We ran B2GP-PLYP-D3(BJ)//ωB97X-D3(BJ) on the SiH3-loss channel in gas-phase electron ionization of SnH2(SiH3) yielding 2 electrons and SnH2⁺ as loosely associated fragments (remark: not checked against measurements) and found that its reaction threshold energy from thermochemistry at 0 K is 9.37 eV.

We ran r2SCAN on a Zn atom (neighbours O at 1.99, 1.99, 2.07, 2.14 and 2.31 Å; H at 1.80 Å; nearest metal Zn at 2.50 Å; 1.8 Å from the defect) at interstitial H (charge 0; as H on metal; nearest metals Zn at 1.8 Å, Zn at 1.8 Å, Zn at 1.8 Å, In at 2.9 Å and Zn at 3.3 Å) in amorphous 5:1:6 indium-gallium-zinc oxide (remark: a learned potential made the glass; the structure isn't a minimum in HSE06; the isotropic part lacks core polarization; this form is never the stable one in HSE06) and found that its isotropic value of the ⁶⁷Zn hyperfine A tensor is -29.9 MHz, its smallest-magnitude principal value of the ⁶⁷Zn hyperfine tensor is -22.1 MHz, its intermediate-magnitude ⁶⁷Zn A-tensor principal component is -27.3 MHz and its ⁶⁷Zn hyperfine coupling A_zz (largest-magnitude principal value) is -40.2 MHz.